DFT results

With r²SCAN, we obtain for an In atom (bonded to 6 O; to 5 O without the defect; 3.59 Å from the defect) at interstitial H (charge -1; as H on metal; nearest metals In at 1.8 Å, Zn at 2.0 Å, Ga at 2.9 Å, Ga at 3.0 Å and Ga at 3.2 Å) in amorphous InGaZnO4 (remark: not checked against measurements; a learned potential made the glass; usually not the lowest form at this charge; includes a lasting rearrangement of the glass; without the cell's charged background, about 0.2 eV higher per unit of positive charge; with the core hole its sign may differ) an initial-state In 1s binding-energy shift (relative to its element's mean in the defect-free film) of 0.28 eV and an initial-state In 1s binding-energy shift (relative to the same atom without the defect) of 0.26 eV.